Simulation summary

amorphous Ta54Al29Ti17 oxide | r2SCAN+rVV10 (remark: a learned potential made the glass; this method failed its lab check; its conductivities tend to be low) | κ_AF at 100 K: 0.364 W m⁻¹ K⁻¹ | κ_AF at 150 K: 0.512 W m⁻¹ K⁻¹ | κ_AF at 200 K: 0.623 W m⁻¹ K⁻¹ | κ_AF at 250 K: 0.706 W m⁻¹ K⁻¹ | κ_AF at 400 K: 0.851 W m⁻¹ K⁻¹ | κ_AF at 500 K: 0.900 W m⁻¹ K⁻¹
a-Si-C-N (40 at.% C and 11 at.% N, balance Si, mass density 2.800 g cm⁻³) | r2SCAN+rVV10 (remark: a learned potential made the glass; this method failed its lab check; its conductivities tend to be low) | κ_AF at 600 K: 1.70 W m⁻¹ K⁻¹
amorphous Si72Ca17Y11 oxynitride with 33% N | r2SCAN+rVV10 (remark: a learned potential made the glass; this method failed its lab check; its conductivities tend to be low) | κ_AF at 600 K: 1.01 W m⁻¹ K⁻¹
amorphous H40N30B20Si10 at 2.261 g/cm³ | r2SCAN+rVV10 (remark: a learned potential made the glass; this method failed its lab check; its conductivities tend to be low) | κ_AF at 600 K: 1.32 W m⁻¹ K⁻¹
amorphous La53Zr40Te7 oxide | r2SCAN+rVV10 (remark: a learned potential made the glass; this method failed its lab check; its conductivities tend to be low) | κ_AF at 600 K: 0.840 W m⁻¹ K⁻¹
amorphous silicon aluminum oxynitride (Si0.87Al0.13O0.175N1.173) | r2SCAN+rVV10 (remark: a learned potential made the glass; this method failed its lab check; its conductivities tend to be low) | κ_AF at 100 K: 0.502 W m⁻¹ K⁻¹ | κ_AF at 150 K: 0.827 W m⁻¹ K⁻¹ | κ_AF at 200 K: 1.08 W m⁻¹ K⁻¹ | κ_AF at 250 K: 1.28 W m⁻¹ K⁻¹ | κ_AF at 400 K: 1.62 W m⁻¹ K⁻¹ | κ_AF at 500 K: 1.74 W m⁻¹ K⁻¹
amorphous Hf88Al12 oxynitride with 41% N | r2SCAN+rVV10 (remark: a learned potential made the glass; this method failed its lab check; its conductivities tend to be low) | κ_AF at 600 K: 0.957 W m⁻¹ K⁻¹
a-InZnOx (In:Zn = 60:40) | r2SCAN+rVV10 (remark: a learned potential made the glass; this method failed its lab check; its conductivities tend to be low) | κ_AF at 100 K: 0.453 W m⁻¹ K⁻¹ | κ_AF at 150 K: 0.584 W m⁻¹ K⁻¹ | κ_AF at 200 K: 0.673 W m⁻¹ K⁻¹ | κ_AF at 250 K: 0.733 W m⁻¹ K⁻¹ | κ_AF at 400 K: 0.822 W m⁻¹ K⁻¹ | κ_AF at 500 K: 0.848 W m⁻¹ K⁻¹
a-Hf0.49Zr0.29Al0.22O1.89 | r2SCAN+rVV10 (remark: a learned potential made the glass; this method failed its lab check; its conductivities tend to be low) | κ_AF at 100 K: 0.396 W m⁻¹ K⁻¹ | κ_AF at 150 K: 0.570 W m⁻¹ K⁻¹ | κ_AF at 200 K: 0.704 W m⁻¹ K⁻¹ | κ_AF at 250 K: 0.803 W m⁻¹ K⁻¹ | κ_AF at 400 K: 0.966 W m⁻¹ K⁻¹ | κ_AF at 500 K: 1.02 W m⁻¹ K⁻¹
a-Te0.73As0.27 | r2SCAN+rVV10 (remark: a learned potential made the glass; this method failed its lab check; its conductivities tend to be low) | κ_AF at 600 K: 0.131 W m⁻¹ K⁻¹
a-C-B-Si (35 at.% B and 10 at.% Si, balance C, mass density 2.907 g cm⁻³) | r2SCAN+rVV10 (remark: a learned potential made the glass; this method failed its lab check; its conductivities tend to be low) | κ_AF at 100 K: 0.451 W m⁻¹ K⁻¹ | κ_AF at 150 K: 0.820 W m⁻¹ K⁻¹ | κ_AF at 200 K: 1.16 W m⁻¹ K⁻¹ | κ_AF at 250 K: 1.44 W m⁻¹ K⁻¹ | κ_AF at 400 K: 1.99 W m⁻¹ K⁻¹ | κ_AF at 500 K: 2.19 W m⁻¹ K⁻¹
a-Se0.62Sb0.28Te0.1 | r2SCAN+rVV10 (remark: a learned potential made the glass; this method failed its lab check; its conductivities tend to be low) | κ_AF at 600 K: 0.164 W m⁻¹ K⁻¹
a-C-Si-B-N (24 at.% Si, 20 at.% B and 18 at.% N, balance C, mass density 3.048 g cm⁻³) | r2SCAN+rVV10 (remark: a learned potential made the glass; this method failed its lab check; its conductivities tend to be low) | κ_AF at 100 K: 0.504 W m⁻¹ K⁻¹ | κ_AF at 150 K: 0.868 W m⁻¹ K⁻¹ | κ_AF at 200 K: 1.17 W m⁻¹ K⁻¹ | κ_AF at 250 K: 1.40 W m⁻¹ K⁻¹ | κ_AF at 400 K: 1.82 W m⁻¹ K⁻¹ | κ_AF at 500 K: 1.96 W m⁻¹ K⁻¹
a-Ti0.72Si0.28Ox | r2SCAN+rVV10 (remark: a learned potential made the glass; this method failed its lab check; its conductivities tend to be low) | κ_AF at 600 K: 1.25 W m⁻¹ K⁻¹
a-Se0.85Sb0.15 | r2SCAN+rVV10 (remark: a learned potential made the glass; this method failed its lab check; its conductivities tend to be low) | κ_AF at 600 K: 0.136 W m⁻¹ K⁻¹
a-S0.44Se0.37As0.19 | r2SCAN+rVV10 (remark: a learned potential made the glass; this method failed its lab check; its conductivities tend to be low) | κ_AF at 100 K: 0.122 W m⁻¹ K⁻¹ | κ_AF at 150 K: 0.128 W m⁻¹ K⁻¹ | κ_AF at 200 K: 0.130 W m⁻¹ K⁻¹ | κ_AF at 250 K: 0.132 W m⁻¹ K⁻¹ | κ_AF at 400 K: 0.133 W m⁻¹ K⁻¹ | κ_AF at 500 K: 0.134 W m⁻¹ K⁻¹
a-B0.53P0.26Si0.21O1.86 | r2SCAN+rVV10 (remark: a learned potential made the glass; this method failed its lab check; its conductivities tend to be low) | κ_AF at 600 K: 0.925 W m⁻¹ K⁻¹
a-Te0.78Se0.14Ge0.08 | r2SCAN+rVV10 (remark: a learned potential made the glass; this method failed its lab check; its conductivities tend to be low) | κ_AF at 600 K: 0.140 W m⁻¹ K⁻¹
a-Bi0.55Pb0.45O1.28 | r2SCAN+rVV10 (remark: a learned potential made the glass; the cells have voids; this method failed its lab check; its conductivities tend to be low) | κ_AF at 600 K: 0.401 W m⁻¹ K⁻¹
a-C-B-Si (38 at.% B and 19 at.% Si, balance C, mass density 2.527 g cm⁻³) | r2SCAN+rVV10 (remark: a learned potential made the glass; this method failed its lab check; its conductivities tend to be low) | κ_AF at 100 K: 0.504 W m⁻¹ K⁻¹ | κ_AF at 150 K: 0.849 W m⁻¹ K⁻¹ | κ_AF at 200 K: 1.13 W m⁻¹ K⁻¹ | κ_AF at 250 K: 1.34 W m⁻¹ K⁻¹ | κ_AF at 400 K: 1.72 W m⁻¹ K⁻¹ | κ_AF at 500 K: 1.85 W m⁻¹ K⁻¹
amorphous As2Te3 | r2SCAN+rVV10 (remark: a learned potential made the glass; this method failed its lab check; its conductivities tend to be low) | κ_AF at 100 K: 0.122 W m⁻¹ K⁻¹ | κ_AF at 150 K: 0.127 W m⁻¹ K⁻¹ | κ_AF at 200 K: 0.128 W m⁻¹ K⁻¹ | κ_AF at 250 K: 0.129 W m⁻¹ K⁻¹ | κ_AF at 400 K: 0.130 W m⁻¹ K⁻¹ | κ_AF at 500 K: 0.130 W m⁻¹ K⁻¹
amorphous Al38La31Hf24Zr7 oxide | r2SCAN+rVV10 (remark: a learned potential made the glass; this method failed its lab check; its conductivities tend to be low) | κ_AF at 100 K: 0.379 W m⁻¹ K⁻¹ | κ_AF at 150 K: 0.537 W m⁻¹ K⁻¹ | κ_AF at 200 K: 0.655 W m⁻¹ K⁻¹ | κ_AF at 250 K: 0.740 W m⁻¹ K⁻¹ | κ_AF at 400 K: 0.878 W m⁻¹ K⁻¹ | κ_AF at 500 K: 0.922 W m⁻¹ K⁻¹
a-Te0.4Ge0.32Se0.28 | r2SCAN+rVV10 (remark: a learned potential made the glass; this method failed its lab check; its conductivities tend to be low) | κ_AF at 600 K: 0.133 W m⁻¹ K⁻¹
a-Ta0.73Si0.27O2.37 | r2SCAN+rVV10 (remark: a learned potential made the glass; this method failed its lab check; its conductivities tend to be low) | κ_AF at 600 K: 0.704 W m⁻¹ K⁻¹